Simulation summary

interstitial hydrogen in amorphous indium gallium zinc oxide (In:Ga:Zn = 2:1:1) (sample #1, 171 atoms) was studied in HSE06 (remark: a learned potential made the glass; not checked against measurements; the RPA puts such levels lower in energy), where its transition level below conduction band (+1/-1, between each charge's most stable site, counting only the hydride at -1) equals -0.92 eV and its transition level below conduction band (+1/-1, between each charge's most stable site) equals -0.58 eV.

the gas-phase dissociative electron attachment e⁻ + SnH2(NMe3) → SnH(NMe3) + H⁻ was studied in ωB97M-V//ωB97X-D3(BJ) (remark: not checked against measurements), where its thermochemical threshold energy at 0 K equals 2.03 eV.

Within PBEsol, a single aluminum adatom on the aluminum/ruthenium-terminated (110) face of CsCl-structured RuAl (ideal truncation of the bulk crystal) (remark: not checked against measurements; uses lower magnetic states in which it wasn't relaxed) is found to have an effective formation energy (against the bulk, stoichiometric crystal at 300 °C) of 0.33 eV.

ZrO₂, tetragonal, S.G. P42/nmc, 6.25% of cation sites occupied by Si (epitaxially strained to the (001) plane of the polar phase at -3% biaxial strain, in its own lowest-energy orientation, single Zr₃₀Si₂O₆₄ SQS) was studied in r2SCAN+rVV10 (remark: this method missed its lab check; the tetragonal cell is distorted, and is tetragonal only on average), where its energy relative to the polar Pca21 film equals -68.9 meV per formula unit.

A Ga atom (neighbours O at 1.82, 1.83 and 1.84 Å; H at 1.60 Å; nearest metal Ga at 2.84 Å; 1.6 Å from the defect) at an O vacancy holding one H (charge -1; as H on metal; the missing O was bonded to 1 Ga and 2 Zn; nearest metals Zn at 1.9 Å, Ga at 2.0 Å, Zn at 2.1 Å, Ga at 2.6 Å and Zn at 2.9 Å) in a-InGaZnO₄ was studied in r2SCAN (remark: such values missed their lab check; a learned potential made the glass; metals trap two of the electrons, and in HSE06 such forms are almost never as stable as charge +1; includes a lasting rearrangement of the glass), where its quadrupole coupling C_Q of ⁷¹Ga equals -7.9 MHz and its field-gradient asymmetry η equals 0.43.

Within HSE06-D3(BJ)//r2SCAN+rVV10, the reaction O-H* + Hf(NMe2)4 → O-Hf(NMe2)3* + HNMe2 (Hf(NMe2)4 = tetrakis(dimethylamido)hafnium) at a full inhibitor layer of butyl(dimethylamino)dimethylsilane (bound by SiMe2(nBu)(NMe2) + H* → SiC6H15* + C2H7N; 2.1 per nm²), less one molecule per cell, on OH-terminated amorphous SiO₂ (4.1 OH nm⁻²) (1.45 nm² supercell) (remark: not checked against measurements; one patch of a glass that a learned potential made; the slab has a lower form) is found to have a reaction energy (from the separated reactants to the adsorbed products) of -2.07 eV and a reaction energy (from the separated reactants to the separated products) of -1.75 eV.

Within PBEsol ΔSCF on r2SCAN geometries, C on O's site next to F on O's site in monoclinic HfO2 (space group P21/c) (charge -1, on the O site with 4 Hf at 2.14 to 2.25 Å and the O site with 3 Hf at 2.04 to 2.14 Å, atom: C with 4 Hf at 2.11 to 2.14 Å, 1 F at 2.60 Å and 2 O at 2.68 to 2.73 Å, part of the defect) (remark: such values missed their lab check) is found to have a core-level C 1s binding-energy shift (relative to interstitial C at charge +4) of -11.33 eV.

antipolar orthorhombic (Pbca) ZrO2 with Y on 12.5% of the cation sites and compensating vacancies on 3.12% of the O sites, with the dopants clustered on neighbouring sites (stress-free, Zr28Y4O62 cell) was studied in HSE06 on r2SCAN+rVV10 geometries (remark: not checked against measurements), where its calculated band gap (counting any defect levels) equals 5.32 eV.